Formula  Symmetry  Case  Functional  Result
zincblende cadmium sulfide  #216  O_i  DFT (r2SCAN)  minimum O–S interatomic distance in charge state +1 1.58 angstrom
1T-hafnium disulfide  -  O_i  hybrid DFT (HSE06)  minimum O–S interatomic distance in charge state 0 1.74 angstrom; minimum O–Hf interatomic distance in charge state -2 1.96 angstrom